Calculated properties

* trigonal Mn2Rh3Sb (space group P-3m1, no. 164), (10-10) surface, film thickness 11.3 Å: hybrid DFT (HSE06) calculated E_gap 0.00 eV
* CrIr3 (space group Pm-3m), Si substituting for Cr, 1 in 8: DFT-PBEsol substitution energy -0.08 eV
* HfZrZn4, thin film exposing the (100) face, film thickness ca. 8 Å, Miller–Bravais indices {11-20} in the hexagonal parent, Cd substitution at the outermost Zn positions: DFT-PBEsol WF 4.70 eV
* PdTl2Br5Cl (space group I4mm): DFT (r2SCAN) (remark: doubtful: the cell and its end members may not have kept one structure) enthalpy of mixing ΔH_mix from the Fm-3m end members PdTl2Cl6 and PdTl2Br6 1.642 meV/atom
* In3Al3GaP2As5 (space group Cm): r2SCAN+D3(BJ)-ATM electron effective mass 0.10 mₑ
* orthorhombic SrPtAl3 (space group Fmm2, no. 42): hybrid DFT (HSE06) calculated E_gap 0.00 eV
* orthorhombic IrB (space group Pnma, no. 62): PET-MAD-S 1.6 (machine-learned potential) atomic volume 11.5 Å^3/atom
* tetragonal TaV2Mn3 (space group P4/mmm, no. 123), neutral Mn_V center, pure-element reservoirs, 24-atom supercell: DFT (r2SCAN) (remark: doubtful: the cells may be in different spin or electronic states, so their differences needn't come from the stated change) E_form 0.85 eV
* trigonal In4N3As (space group P3m1, no. 156), (11-20) surface, film thickness 3.7 Å: DFT (r2SCAN) electron affinity χ 3.86 eV
* rhombohedral GdCuO2 (space group R-3m, no. 166), (11-20) surface, film thickness 3.6 Å: HISS electron affinity χ 1.63 eV
* tetragonal Sc2ZrIn (space group I4/mmm, no. 139), (100) surface, film thickness 13.1 Å: DFT-PBEsol WF 3.53 eV
* cubic TiMnRhGe (space group F-43m, no. 216), (110) surface, film thickness 12.6 Å: BLYP maximum local spin moment 2.906 μ_B
* monoclinic InGa5TeSe5 (space group Cm, no. 8), nanosheet, thickness of 2 layers: PET-OMat-S+D3(BJ) (machine-learned potential) cleavage energy E_cl 0.31 J/m^2
* Ca3Mg3In2 (space group P-62m): DFT-PBEsol lowest zone-centre optic mode frequency (negative when imaginary) 68.78 1/cm
* tetragonal Mn2FeB2 (space group P4/mbm, no. 127): DFT (r2SCAN) (remark: doubtful) G_H 165.4 GPa, modulus of elasticity (Hill average) 398.3 GPa, C11 421.7 GPa, C12 99.84 GPa, C13 152.2 GPa, C33 365.6 GPa
* orthorhombic YCu4Ga (space group Cmmm, no. 65), Zn_Ga center, substitution level 1/6: DFT (r2SCAN) DOS within ~0.4 eV of E_F 0.468 states/eV per atom
* rhombohedral W7Mo (space group R-3m, no. 166), Nb_Mo center, substitution level 1/4: LAK DOS within ~0.4 eV of E_F 0.396 states/eV per atom
* monoclinic Rb4Al2InGa3 (space group Cm, no. 8): hybrid DFT (HSE06) enthalpy of mixing ΔH_mix from the Imm2 end members Rb4Al5In and Rb4InGa5 -16.94 meV/atom
* RbAu2PSe4 (space group I222), (010) surface, 8.0 Å film: HISS calculated direct band gap 3.306 eV
* orthorhombic MoRu4Ni3 (space group Pmm2, no. 25): PET-OMat-S (machine-learned potential) bulk modulus B_0 249 GPa
* Sc2Ir3In2 (space group Cm): DFT (r2SCAN) atomic volume 18.5 Å^3/atom
* rhombohedral Cd2Hg2STe3 (space group R3m, no. 160), (11-20) surface, film thickness 9.0 Å: DFT-PBEsol surface energy 0.17 J/m^2
* Ti5Ta (space group P-62m), Mo substituting for Ta, 1 in 6: r2SCAN+SOC (remark: doubtful: it includes the strain energy of another functional's geometry) substitution energy 0.23 eV
* La3Cu2Al3 (space group P21/m), Pb substituting for Al (9-fold site), 1 in 12: DFT (LDA) (remark: doubtful: it includes the strain energy of another functional's geometry) substitution energy -0.34 eV
* Zr3Ti3Sn2Si (space group P-62m), Sb substituting for Sn, 16.7% Sb: DFT (LDA) DOS within ~0.4 eV of E_F 0.641 states/eV per atom
* tetragonal Ni3Cu4 (space group I4/mmm, no. 139), neutral Va_Ni center (next to 4 Cu and 8 Ni), calculated in a cell of 35 atoms: r2SCAN+rVV10 (remark: doubtful) spin polarisation in the vicinity of the Fermi level -39.11 %, total spin moment per cell 6.135 μ_B
* K2CdSiTe4, thin film exposing the (100) face, slab thickness of about 13 Å, indexed in the ordered cell, Te atoms nearest the surface replaced with S: DFT (r2SCAN) ionization potential (IP) 5.36 eV
* monoclinic NiN2S2 (space group C2/m, no. 12), P_S center, doped with 25% phosphorus: r2SCAN+D3(BJ) unit-cell parameter a 5.903 Å, cell length b 3.374 Å, avg. dopant–NN distance (3 neighbors) 2.186 Å
* cubic IrCo7 (space group Fm-3m, no. 225): PBEsol+DMFT largest local d moment surviving at long times in the paramagnet 0.974 μ_B, instantaneous d-shell moment (maximum over sites) 1.682 μ_B
* rhombohedral Na2ScAgF6 (space group R3, no. 146), neutral F_i center, calculated in a cell of 30 atoms: DFT (r2SCAN) maximum local spin moment 0.373 μ_B
* L12 TaCo3 (space group Pm-3m): DFT-PBEsol DOS within ~0.4 eV of E_F 1.101 states/eV per atom
* hexagonal CoCuSn2 (space group P-6m2, no. 187), neutral Sn_Cu center, calculated in a cell of 32 atoms: DFT (LDA) DOS within ~0.4 eV of E_F 0.735 states/eV per atom